Calculated properties

MnS₂ (space group No. 164), ultrathin sheet, 3 layers
functional: LDA
net spin moment: 0.77 μB per atom

Mg₁₄ZrAl (space group No. 38)
functional: SOGGA
electronic DOS in a window of about ±0.4 eV centered on the Fermi energy: 0.473 states/eV per atom

Cs₂GeCl₃Br (space group No. 42)
functional: HSE06
volume: 36.1 A^3/atom

ordered Cs₀.₂₅Rb₀.₇₅F₂ (space group No. 71)
functional: BEEF-vdW
remark: doubtful: it includes the strain energy of another functional's geometry
alloy formation enthalpy from the I4/mmm parent compounds CsF₂ and RbF₂: 4.048 meV atom⁻¹

CsPb₂F₅ (space group No. 139)
functional: PBEsol
CBM effective mass: 0.42 mₑ

ordered Ga₀.₇₅Al₀.₂₅As (space group No. 160), substitutional lead impurity at the aluminum site (PbAl) (site 2 of 2), 1 in 6
functional: HSE06
remark: doubtful: differences from other cells or methods may come from unequal k-meshes, smearings or other settings
theoretical largest energy gap near the Fermi level: 0.709 eV
total magnetic moment per cell: 1 μ_B
maximum atom-resolved spin moment: 0.103 μ_B
measured: Ga0.75Al0.25As (alloy, F-43m): band gap = 1.81 eV (film, 300 K, direct, reflectivity)

AgBi₃O₄Br₂ (space group No. 38)
functional: SevenNet-0 (machine-learned potential)
volume: 20.1 A^3/atom

Bi₂Te₃ (space group No. 160), ultrathin sheet, 2 layers
functional: r²SCAN+D4
CBM effective mass: 0.10 mₑ

Li₂AlGaTe₂Se₂ (space group No. 1)
functional: PBEsol
volume: 26.1 A^3/atom

RbLi₂AcBi₂ (space group No. 164)
functional: HSE06
lattice parameter along the a axis: 4.914 Å
c-axis lattice parameter: 9.624 Å
density: 6.143 g/cm^3
average nearest-neighbor distance ⟨dNN⟩: 3.114 Å
shortest interatomic distance d_min: 2.847 Å

cubic double perovskite Sr₂CrReO₆
functional: LDA+U
remark: doubtful
electronic DOS in a window of about ±0.4 eV centered on the Fermi energy: 0.266 states/eV per atom
spin polarisation near the Fermi level: -68.18 %
maximum atom-resolved spin moment: 2.615 μ_B

AgAlS₂ (space group No. 156), substitutional cobalt impurity at the silver site (CoAg), 1 in 9
functional: r2SCAN
substitution energy: 0.85 eV

(112̄0) Nb₃WC₄ surface (space group No. 166), 7.8 Å film
functional: r²SCAN+SOC
workfunction: 3.94 eV

Sc3In2AlN6 (space group Amm2), Pb substituting for In (site 2 of 2), 8.33% Pb
functional: r2SCAN
lattice parameter along the a axis: 4.516 Å
unit-cell edge length b: 4.525 Å
c-axis lattice parameter: 13.46 Å
relative change in volume per atom: 0.527 %

La₂Rh₃Zn (space group No. 166)
functional: BLYP
electronic DOS in a window of about ±0.4 eV centered on the Fermi energy: 0.468 states/eV per atom

C₃N (space group No. 65), substitutional sulfur impurity at the nitrogen site (SN), 6.25% S
functional: rVV10
total magnetic moment per cell: 0.943 μ_B
maximum atom-resolved spin moment: 0.350 μ_B